formula, space group, system, functional, remark, result
hexagonal Ba3FeN3, P63/m, "Cl substitutional on N (ClN), on 1 of 12 sublattice sites", HSE06, doubtful: it includes the strain energy of another functional's geometry, substitution energy E_sub -1.60 eV
orthorhombic ScPtGe, Pnma, -, PBEsol, -, ΔHf -1.12 eV/atom
trigonal CsK2Br3, P-3m1, -, HSE06, -, theoretical max. energy gap near EF 5.408 eV; theoretical E_gap (HOMO-LUMO) 5.408 eV
Pt2PdAl, P4/mbm, "neutral Pt-on-Pd antisite, 32-atom cell", r2SCAN+SOC, -, density of states within about 0.4 eV of the Fermi energy 0.563 states/eV per atom
triclinic Cu3Nb2O8, P-1, "Mo substitutional on Nb (MoNb), on 1 of 4 sublattice sites", r2SCAN+D3(BJ), not the ground state, cell spin magnetic moment 5 μ_B; largest atomic spin magnetic moment 0.662 μ_B
Sr2Sn, Pnma, "(001) surface, 5.0 Å film", HSEsol, -, CBM depth below vacuum 1.81 eV
monoclinic ordered GeS1.5Se0.5, Cm, "I substitutional on Se (ISe), on 1 of 6 sublattice sites", MACE-MPA-0 (machine-learned potential), doubtful: it includes the strain energy of another functional's geometry, substitution energy E_sub 0.61 eV
tetragonal ordered Hf2Ge0.5Si0.5, P4/mcc, "Zr substitutional on Hf (ZrHf), on 1 of 16 sublattice sites", PBEsol, -, substitution energy E_sub -0.09 eV